{"formula": "Ag3CuGe2S6", "sg": "No. 1", "xc": "r²SCAN", "ρ_calc [g/cm³]": 4.761, "average distance from each atom to its closest neighbor [Å]": 2.292, "unit-cell edge length a [Å]": 6.742, "cell length b [Å]": 6.818, "length of lattice vector c [Å]": 6.861, "mean Cu–neighbor distance (4 nearest neighbors) [Å]": 2.294}
{"formula": "indium gallium nitride (In2GaN3)", "sg": "No. 146", "case": "V_Ga^0 (site 1 of 2), 24 atoms per supercell", "xc": "r²SCAN", "net μ_spin per cell [Bohr magnetons]": 3, "largest atomic spin magnetic moment [Bohr magnetons]": 0.694}
{"formula": "NbFr2SeBr5", "sg": "No. 107", "xc": "HSE06", "ΔH_f [eV atom⁻¹]": -1.45}
{"formula": "TaTi3C2N2", "sg": "No. 166", "xc": "r2SCAN+SOC", "D(E) averaged from about 0.4 eV below to about 0.4 eV above E_F [states/eV per atom]": 0.360}
{"formula": "Ru4Cs2As3P", "sg": "No. 38", "xc": "PBEsol", "ΔH_f [eV atom⁻¹]": -0.44}
{"formula": "Ge3As2P", "sg": "No. 12", "xc": "rVV10", "ΔH_f [eV atom⁻¹]": -0.02}
{"formula": "Zn6S3SeTe2", "sg": "P1", "case": "Cl substituting for S (site 1 of 3), 1 in 6", "xc": "HSE06", "theoretical largest spacing between adjacent energy levels near the Fermi level [eV]": 1.657, "theoretical gap between the highest occupied and lowest unoccupied levels [eV]": 0.000}
{"formula": "La2GeI2", "case": "Se substituting for I in a sheet, 1 in 14", "xc": "PBEsol", "remark": "doubtful", "electron work function [eV]": 4.76}